Calculated properties

shorted capacitor of wurtzite AlN (0001) on Pt(111) and under Ti-ended TiN(111), 8 cation planes thick, fcc Pt and rock-salt TiN strained to fit the film, abrupt single-domain model, polarized toward the top interface by r2SCAN+rVV10 (remark: the same calculation in HSE06 missed its lab check; an electrode reconstructed) → electron Schottky barrier height with polarization pointing away from the interface 3.46 eV, φ$_{Bn}$ at the interface where P points from the film into the electrode 2.58 eV, Φ$_p$ (P pointing away from the interface) 1.44 eV, Φ$_p$ (P pointing toward the interface) 2.33 eV
the reaction Rh(C2H4)2(acac)* → Rh(CH3C(O)CHC(CH2)O)(C2H4)2* + H* on Rh(111) precovered with 10.2 Si per nm², 1.57 nm² cell, acac: acetylacetonate by harmonic transition-state theory on r2SCAN+rVV10//rev-vdW-DF2 (remark: the same calculation in rev-vdW-DF2 missed its lab check on clean surfaces' barriers; the surface itself rearranges; the slab's lower magnetic state isn't used; may be too fast, as any rise to the separated fragments isn't counted) → log10 of the reactive sticking probability at 300 °C 0.0